Calculated properties

Compound, System, Functional, Remark, Result
amorphous InGaZnO4, "Ga atom (bonded to 4 O at 1.81 to 1.87 Å) (the lower in coupling of 2 such), defect-free, quenched sample 4", HSE06 on r2SCAN geometries, such values missed their lab check; a learned potential made the glass, ⁷¹Ga quadrupolar coupling constant C_Q -12.8 MHz
amorphous 2:2:1 indium-gallium-zinc oxide, "Ga atom (bonded to 4 O; 2.42 Å from the defect) at interstitial H (charge +1; as a hydroxyl; nearest metals Ga at 2.4 Å, Ga at 2.4 Å, In at 2.9 Å, In at 3.1 Å and Ga at 3.1 Å)", LAK on r2SCAN geometries, such values missed their lab check; a learned potential made the glass, ⁷¹Ga quadrupolar coupling constant C_Q -22.0 MHz
amorphous 4:1:1 indium-gallium-zinc oxide, "Ga atom (bonded to 4 O; 3.91 Å from the defect) at an O vacancy holding one H (charge -1; as H on metal; the missing O was bonded to 3 In and 1 Ga; nearest metals In at 1.6 Å, In at 1.7 Å, In at 2.5 Å, In at 3.3 Å and In at 3.4 Å)", LAK on r2SCAN geometries, "such values missed their lab check; a learned potential made the glass; it may ionize in a larger cell; metals trap two of the electrons, and in HSE06 such forms are almost never as stable as charge +1", ⁷¹Ga quadrupolar coupling constant C_Q -12.2 MHz
amorphous 2:1:3 indium-gallium-zinc oxide, "Ga atom (bonded to 5 O; 2.48 Å from the defect) at interstitial H (charge +1; as a hydroxyl; nearest metals Zn at 2.3 Å, Zn at 2.4 Å, Ga at 2.5 Å, In at 2.9 Å and In at 2.9 Å)", r²SCAN, "such values missed their lab check; a learned potential made the glass; the sign means little, as η is near 1", ⁷¹Ga quadrupolar coupling constant C_Q 24.8 MHz; quadrupolar asymmetry 0.96
amorphous InGaO_x (In/Ga = 1/1), "Ga atom (bonded to 5 O at 1.85 to 2.35 Å), defect-free, quenched sample 2", LAK on r2SCAN geometries, such values missed their lab check; a learned potential made the glass, ⁷¹Ga quadrupolar coupling constant C_Q -23.5 MHz
amorphous In-Ga-Zn oxide (In:Ga:Zn = 1:3:2), "Ga atom (bonded to 4 O; 3.45 Å from the defect) at an O vacancy holding one H (charge +1; as H on metal; the missing O was bonded to 3 Ga; nearest metals Ga at 1.7 Å, Ga at 2.0 Å, Ga at 2.2 Å, Ga at 3.5 Å and Ga at 3.5 Å)", LAK on r2SCAN geometries, such values missed their lab check; a learned potential made the glass, ⁷¹Ga quadrupolar coupling constant C_Q -7.6 MHz
amorphous Ga-Zn oxide (Ga:Zn = 2:1), "Ga atom (with a share of the trapped electrons; neighbours O at 1.88, 1.89 and 1.92 Å; nearest metal Ga at 2.41 Å; 4.38 Å from the defect) at interstitial H (charge -1; as a hydroxyl; nearest metals Ga at 2.5 Å, Ga at 2.5 Å, Zn at 2.9 Å, Ga at 3.0 Å and Ga at 3.2 Å)", r²SCAN, "such values missed their lab check; a learned potential made the glass; metals trap two of the electrons, and in HSE06 such forms are almost never as stable as charge +1; includes a lasting rearrangement of the glass", ⁷¹Ga quadrupolar coupling constant C_Q -20.9 MHz; quadrupolar asymmetry 0.27
amorphous Ga2O3, "Ga atom (neighbours O at 1.76, 1.83, 1.86 and 1.90 Å; nearest metal Ga at 2.71 Å; 3.0 Å from the defect) at an O vacancy (charge +2; the missing O was bonded to 3 Ga; nearest metals Ga at 2.1 Å, Ga at 2.4 Å, Ga at 3.0 Å, Ga at 3.2 Å and Ga at 3.5 Å)", HSE06 on r2SCAN geometries, such values missed their lab check; a learned potential made the glass; the structure isn't a minimum in HSE06; includes a lasting rearrangement of the glass, ⁷¹Ga quadrupolar coupling constant C_Q -26.1 MHz; quadrupolar asymmetry 0.29